Relaxed structures from a DFT study of the gas-phase oxidative addition Ir(C2H4)(acac) + CH3CH2I → Ir(C2H4)(C2H5)(acac)I; acac: acetylacetonate

They can include metastable forms and fragments. Learned potentials proposed many of the starting structures.

A free molecule (9 C, 16 H, 1 I, 1 Ir and 2 O atoms, singlet), relaxed in ωB97X-D3(BJ):
29
pbc="F F F"
Ir 1.3 0.167 -0.572
C 2.065 1.665 -1.862
H 1.225 2.038 -2.458
H 2.909 1.242 -2.415
C 2.238 2.108 -0.549
H 1.543 2.841 -0.128
H 3.222 2.047 -0.076
C 1.254 0.654 1.428
H 2.273 0.93 1.733
H 0.607 1.54 1.519
C 0.742 -0.485 2.296
H 0.81 -0.175 3.354
H 1.345 -1.396 2.17
H -0.312 -0.726 2.094
C -1.258 -3.261 -0.069
H -2.345 -3.409 -0.107
H -0.767 -3.885 -0.83
H -0.876 -3.586 0.912
C -0.861 -1.823 -0.282
O 0.404 -1.638 -0.327
C -1.852 -0.838 -0.39
H -2.887 -1.17 -0.303
C -1.646 0.531 -0.651
C -2.838 1.447 -0.788
H -2.819 1.914 -1.785
H -3.79 0.92 -0.65
H -2.754 2.255 -0.046
O -0.521 1.102 -0.808
I 3.59 -1.009 -0.409

The reactants' complex (9 C, 16 H, 1 I, 1 Ir and 2 O atoms, singlet), relaxed in ωB97X-D3(BJ):
29
pbc="F F F"
Ir 0.519 0.999 0.204
C 0.721 3.047 -0.154
H -0.178 3.584 0.174
H 1.657 3.497 0.2
C 0.696 2.332 -1.384
H -0.219 2.331 -1.989
H 1.617 2.219 -1.97
C -0.764 -2.682 2.105
H -0.182 -2.572 3.033
H -0.216 -3.383 1.457
H -1.751 -3.1 2.341
C -0.849 -1.339 1.419
O 0.285 -0.822 1.133
C -2.107 -0.781 1.153
H -2.979 -1.356 1.464
C -2.354 0.453 0.518
C -3.779 0.902 0.3
H -4.51 0.184 0.696
H -3.926 1.879 0.785
H -3.951 1.041 -0.778
O -1.478 1.265 0.086
C 2.74 -0.997 -2.144
H 3.349 -0.264 -2.695
H 1.695 -0.654 -2.154
H 2.8 -1.963 -2.672
C 3.226 -1.161 -0.717
H 4.287 -1.437 -0.646
H 2.622 -1.877 -0.146
I 3.029 0.654 0.381
